Computed values

crystal	space group	case	functional	remark	result
(2×1)-O phase on Mo(110), with half a monolayer of O in threefold hollow sites	-	one impact of a neutral 35 eV Ar atom, θ_i = 0°, aimed at a spot 0.1 Å from the highest-lying Mo atom, trajectory line 1.77 Å from O lying 1.1 Å above the top and 1.78 Å from O lying 1.1 Å above the top, T = 0 K, depth counted down from the host's highest atom, negative above it	r2SCAN molecular dynamics	one trajectory, not a mean	lattice kinetic energy of the slab at time 1 fs 0.00 eV; lattice kinetic energy of the slab at time 6 fs 0.00 eV; lattice kinetic energy of the slab at time 11 fs 0.01 eV; lattice kinetic energy of the slab at time 16 fs 0.14 eV; lattice kinetic energy of the slab at time 22.4 fs 1.94 eV; lattice kinetic energy of the slab at time 24.7 fs 5.30 eV
a-Hf0.5Zr0.5O2 on a-SiO2	-	Si atom (bonded to 4 O at 1.58 to 1.65 Å; 3.3 Å from the defect's centre; 0.7 Å into the amorphous SiO2 from the interface) at interstitial H (charge -1; 0.5 Å into the amorphous SiO2 from the interface) in a stack	r2SCAN ΔSCF on HSE06 geometries	atoms' shifts narrowly missed their lab check; one small model of the interface; includes a wider rearrangement of the stack; the frozen core made Si's shifts 12% too large in test molecules	ΔBE(Si 2p) vs. the interior mean of defect-free amorphous SiO2 -0.72 eV
InGaZnO4	#10	lithium–silicon complex (Li_Zn–Si_Ga), cation-ordered cell, M = 1 μB at charge +1, M = 0 μB at charge 0	HISS + one-dimensional multiphonon theory with HSE06 coupling	from an extrapolated curve; such values missed their lab check badly, and real capture can be far faster	direct MPE hole capture cross section at 300 K (initial charge 0) 6.3e-17 cm²
amorphous phase of In-Ga-Zn-O with 10:1:1 cation stoichiometry	-	O atom (bonded to 4 In at 2.09 to 2.30 Å) (the higher in coupling of 2 such), quenched structure 6, no defects	r2SCAN with semicore states	such values missed their lab check; a learned potential made the glass	C_Q(¹⁷O) 2.88 MHz
amorphous phase of In-Ga-Zn-O with 3:2:1 cation stoichiometry	-	O atom (bonded to 3 In and 1 Ga; 2.57 Å from the defect) at an O vacancy with one H 6.8 Å away (charge +1; as H on metal; the missing O was bonded to 2 In, 1 Ga and 1 Zn; the metals nearest to the vacant site are Zn at 1.9 Å, In at 1.9 Å, Ga at 2.3 Å, In at 2.5 Å and In at 3.4 Å)	HSE06 on r2SCAN geometries	such values missed their lab check; a learned potential made the glass; includes a lasting rearrangement of the glass	C_Q(¹⁷O) -3.54 MHz
MgCp2 adsorbed on bare Ta(110)	-	coverage 0.81 per nm², intact	r2SCAN+rVV10	this method missed its lab check; partly dissociated, with a bond stretched by over 18%; at best metastable, as a reacted form is lower in r2SCAN+rVV10	adsorbate binding energy E_b (more negative = stronger binding) -4.20 eV
zinc blende GaAs	-	oxygen–tin complex (O_As–Sn_Ga), charge +1, spin 1/2, about C3v symmetry, nucleus: As with 4 Ga at 2.44 to 2.46 Å, 4.81 Å from the atom with the most spin, mean of 3 alike	DD-PBE0 on HSE06 geometries	this charge is never the stable one; rough, as it's sensitive to the k-mesh	quadrupole coupling constant e²qQ/h of ⁷⁵As -6.65 MHz
hydroxylated wurtzite ZnO(0001) surface with 5.6 OH per nm² in bridge sites	-	N atom (in H3N2; bonded to 2 H and N, and to Zn of the surface; donating an H bond to O) of the adsorbed product of the step OH* + N2H4 → NHNH2* + H2O, coverage 0.92 × 10¹⁴ cm⁻²	r2SCAN ΔSCF on r2SCAN+rVV10 geometries	not checked against measurements; the slab has an unscreened polarization field; the product may have lower forms	N 1s CLS vs. the N site with 2 H and one N as bonded neighbors in gas-phase N2H4 -2.56 eV; initial-state contribution to the N 1s core-level shift relative to N bonded to 2 H and N in gas-phase N2H4 -0.18 eV; relaxation contribution to the N 1s chemical shift, referenced to nitrogen bonded to 2 H and one N in the free N2H4 molecule -2.38 eV
monoclinic As2Te3	-	hydrogen interstitial (H_i)	HSE06	a lower state may be missing; spin-orbit coupling matters here, and is left out; this method missed its lab check	transition level ε(+/-) measured down from the CBM 0.24 eV
CH2CNH adsorbed on Pt(111)	-	-	detailed balance with unit sticking on optB88-vdW//rev-vdW-DF2	the same calculation in rev-vdW-DF2 missed its lab check on binding energies	log₁₀ of the desorption rate coefficient in s⁻¹ at 200 °C -0.7; log₁₀ of the desorption rate coefficient in s⁻¹ at 300 °C 2.7; log₁₀ of the desorption rate coefficient in s⁻¹ at 400 °C 5.0
an O vacancy near the interface of Al2O3 on Ge(001)	-	2.5 Å into the amorphous Al2O3 from interface 1, the upper (001) face of Ge against Al2O3, total charge +1, reaction: H in the O vacancy → the vacancy + H on a nearby anion	r²SCAN	one path at one site in one model; not checked against measurements	ΔE_rxn 2.23 eV
an extra Rh atom in borosilicate glass with four B to 15 Si	-	charge -1, Fermi level at mid-gap, mean over cells' lowest sites	r2SCAN+rVV10 on r2SCAN geometries	not checked against measurements; the glass is a bond-switching model	heat of solution relative to bulk Rh 5.02 eV; incorporation energy relative to an isolated Rh atom -0.76 eV